Simulation summary

According to hybrid DFT (HSE06), As on Ga's site next to O on As's site in zinc-blende GaAs [F-43m] (charge 0, spin 1/2, about C3v symmetry, nucleus: As with 4 Ga at 2.45 to 2.48 Å, 8.31 Å from the atom with the most spin, mean of 6 alike) (remark: this charge is never the stable one; the cell is far too small for this state; the isotropic part lacks core polarization; in a test radical the isotropic part was over 25% off the all-electron value) has an A_iso(⁷⁵As) of 61.2 MHz and a ⁷⁵As anisotropic HFCC (A∥ − A_iso)/2 of 2.45 MHz.